Computed values

crystal; space group; system; lab value; theory; remark; result
RuS₂; Pbca, orthorhombic; (010) slab; -; r²SCAN; -; γ_surf 1.13 J/m²
YSc₂N₃; P3̄m1, trigonal; -; -; HSE06; -; atomic volume 12.4 A^3/atom
Li₂PdGa; F4̄3m, cubic; (110) slab; -; r²SCAN; -; γ_surf 0.96 J/m²
HgCdTeSe; R3m, rhombohedral; temperature: 300, bands: hse06, doping: 20; -; Boltzmann transport with scattering in proportion to the density of states (r²SCAN's bands fitted to HSE06's, with spin-orbit coupling); -; thermoelectric power for 10²⁰ holes/cm³ at 300 K in the DOS scattering model 11 μV/K
VCr₃B₈; Pm, monoclinic; (111) slab, without spin polarization; -; PBEsol; -; γ_surf 2.90 J/m²
Ba2In2BrF3; Cmcm; -; -; r²SCAN; -; magnetic moment per atom 0.00 Bohr magnetons per atom
Hg₃Be₄Te₇; C2, monoclinic; -; -; r²SCAN; -; enthalpy of formation -0.33 eV atom⁻¹
Bi₂TeS₂; R3m, rhombohedral; -; -; r²SCAN+rVV10; -; "lattice contribution to the thermal conductivity along a at 300 K (Boltzmann transport, r2SCAN functional) 2.12 W/mK; phonon thermal conductivity along b at 300 K from r²SCAN Boltzmann transport calculations 2.12 W/mK; lattice contribution to the c-axis thermal conductivity at 300 K from Boltzmann transport theory at the r2SCAN level 0.83 W/mK; phonon mean free path at 50% cumulative lattice thermal conductivity at 300 K (BTE, r2SCAN) 41.3 nm; Tr(κ_L)/3 of the isotopically pure material at 300 K (BTE, r2SCAN functional) 1.70 W/mK; r2SCAN BTE 4ph share of heat-carrying phonon scattering at T = 300 K 8.3 %"
rutile MgF₂; P4₂/mnm, tetragonal; -; bulk modulus = 101 GPa (TiO2 type); r²SCAN; -; bulk modulus 105 GPa
BaLaNb₂O₃N₃; P1, triclinic; -; -; HSE06; without LO-TO splitting; highest phonon wavenumber at q = 0 (without LO–TO splitting) 955 cm-1
CaBi₃O₇; Pnma, orthorhombic; -; -; r²SCAN; -; enthalpy of formation -1.42 eV atom⁻¹
NiPtCr₂O₆; R3, rhombohedral; -; -; r²SCAN+U; -; bulk modulus 224 GPa